{"formula": "Al2C2NbZr3", "sg": "P-3m1", "case": "ordered P-3m1 structure with 17% unlike-atom pairs", "xc": "WC", "remark": "doubtful: it includes the strain energy of another functional's geometry", "energy relative to the P3m1 order [meV/atom]": 0.111}